{"compound": "pristine Cu(100)", "system": "ordered monolayer of the carboxylic acid C13H26O2 (R-COOH → RCOO* + ½ H2, R = dodecyl)", "method": "optB88-vdW on rev-vdW-DF2 geometries", "remark": "this kind of calculation missed its lab check", "surface coverage that minimizes the energy per molecule (out of 3.94, 4.51 and 5.26) [molecules/nm²]": 5.26}